{"formula": "Na2SrSnCl6", "sg": "R3", "case": "neutral Cl vacancy (site 1 of 2), 30-atom cell, from the pure elements", "xc": "PET-OMat-S (machine-learned potential)", "formation energy [eV]": 3.64}
{"formula": "FeCo₄Ni₃B₄", "sg": "Amm2, No. 38", "xc": "r²SCAN+rVV10", "density of states within about 0.4 eV of the Fermi energy [states/eV per atom]": 0.625, "near-E_F spin polarization [%]": -52.08, "maximum spin magnetic moment on a single atom [Bohr magnetons]": 2.715}